Simulation summary

| Formula | Case | Functional | Average length of the bonds undergoing the stretching vibration [angstrom] |
|---|---|---|---|
| (101)-oriented alpha-cristobalite SiO2 with 4.9 Q3 Si-OH surface sites per nm² | band of the O-H stretch of weakly hydrogen-bonded OH bonded to Si (the lower in wavenumber of 2 such; 3 modes per cell) at the reacting site before the step O-H* + Hf(OiPr)4 → O-Hf(OiPr)3* + iPrOH, 1.6 nm² per periodic cell | GGA-PBEsol | 0.985 |